Fe4MnV5 (P4/mmm), biaxially strained by +1.5% in the (001) plane / MGGAC (remark: doubtful) / density of states within about 0.2 eV of the Fermi level 0.805 states/eV per atom / spin polarisation near the Fermi level 34.23 % / largest spin moment on one atom 2.067 μB
In3VO7 (R3m) / DD-PBE0 / theoretical band gap 4.95 eV
NO3Sr2Ta (Immm), external pressure of 2 GPa / hybrid DFT (HSE06) (remark: doubtful) / mean electron effective mass 0.28 electron masses
AlAs4Ga6N3 (R3m) / DFT (r2SCAN) / density 5.310 g/cm³ / mean distance to the nearest neighbour 2.139 Å / lattice constant a 3.669 Å / lattice constant c 63.35 Å / mean distance from the As site to its 4 nearest neighbours 2.369 Å